DFT results

crystal; case; functional; remark; log10 of the uptake rate on Ru(0001) over that on fluorinated Si3N4 (150 °C)
bare Ru(0001) versus amorphous Si3N4 with 4.3 F and 4.3 NH per nm²; "initial uptake of tricarbonyl(trimethylenemethane)ruthenium after the inhibitor (dimethylamino)trimethylsilane (100 Pa; a layer with a one-molecule gap in each cell wherever it stays), p_precursor = 10 Pa"; transition-state theory on optB88-vdW//r2SCAN+rVV10 (no better than guessing on published processes); "r2SCAN+rVV10 missed its lab check on sticking probabilities; first steps on ideal surfaces, not a film's selectivity; one patch of a glass that a learned potential made; the slab has a lower form; this approach missed its lab check on selectivity; uptake on Ru(0001) may be too high; uptake on fluorinated Si3N4 may be too low"; 12.7